{"formula": "BiIrO₆Rh", "sg": "#102", "xc": "DFT (r2SCAN)", "formation enthalpy [eV/atom]": -0.9}
{"formula": "AuPt₄Se₈", "sg": "#216", "xc": "DFT (r2SCAN)", "Bader partial charge averaged over Pt sites [e]": 0.17, "Bader partial charge averaged over Au sites [e]": 0.01, "Bader partial charge averaged over Se sites [e]": -0.09}
{"formula": "CuNbS3", "sg": "Pnma", "xc": "DFT (r2SCAN)", "CBM effective mass [m_e]": 1.80}
{"formula": "Ca₂Ga₃NiZn₄", "sg": "#115", "xc": "DFT (r2SCAN)", "Im ε_inter at ħω = 3 eV": 9.6, "Im ε_inter at ħω = 5 eV": 6.7}
{"formula": "As₂Cr₂O₉Rb₂", "sg": "#62", "xc": "r2SCAN+U shifted to the HSE06 gap", "direct absorption onset at α = 1 μm⁻¹ [eV]": 4.63, "calculated onset–gap separation (E_onset − E_gap) [eV]": 0.74, "direct absorption onset at α = 10 μm⁻¹ [eV]": 5.83, "absorption coefficient at 589 nm from direct transitions [per μm]": 0.00, "ideal solar conversion efficiency of a 0.5 micron thick PV cell without phonon-assisted absorption [%]": 0.0}
{"formula": "Pt₃ZnZr₂", "sg": "#99", "xc": "DFT (r2SCAN)", "Bader partial charge averaged over Zr sites [e]": 1.83, "Bader partial charge averaged over Pt sites [e]": -1.24, "Bader partial charge averaged over Zn sites [e]": 0.06}
{"formula": "NbZnZr₆", "sg": "#69", "xc": "DFT (r2SCAN)", "Fermi-level density of states [per eV per atom]": 1.07}
{"formula": "B₄CoY", "sg": "#139", "xc": "DFT (r2SCAN)", "orbital-resolved DOS at EF for Y 4d (eV⁻¹ per Y atom)": 0.17, "orbital-resolved DOS at EF for Co 3d (eV⁻¹ per Co atom)": 0.74, "orbital-resolved DOS at EF for B 2p (eV⁻¹ per B atom)": 0.092}